According to DFT-r2SCAN, the (001) surface of CdGa4Rh5 (space group P4/mmm) has a surface energy per unit area of 1.6 J m-2.